Crystal & Case & Functional & C-H separation at the saddle point for the dissociating bond [angstrom] & Absolute value of the transition-state imaginary frequency, frozen slab [cm^-1] & net atomic Bader charges summed over the adsorbate in the transition state [e] & ZPE difference between transition state and initial state [eV] \\
\hline
reaction Ru(EtCp)(dmpd)* → Ru(CH3C(CH)CHC(CH2)CH3)(EtCp)* + H* on Ru(0001) & dmpd: 2,4-dimethylpentadienyl & rev-vdW-DF2 & 1.45 & 548 & -0.23 & -0.24 \\